Calculated properties

- InGaZnO4 in the amorphous phase, In atom (bonded to 7 O; to 6 O without the defect; 3.73 Å from the defect) at an O vacancy holding two H (charge 0; as two H on metals; the missing O was bonded to 1 In and 2 Ga; nearest metals Ga at 2.0 Å, Ga at 2.0 Å, In at 2.4 Å, Zn at 2.9 Å and Zn at 3.0 Å): r2SCAN (remark: not checked against measurements; a learned potential made the glass; with the core hole its sign may differ) initial-state In 1s binding-energy shift (relative to its element's mean in the defect-free film) 0.02 eV, initial-state In 1s binding-energy shift (relative to the same atom without the defect) -0.28 eV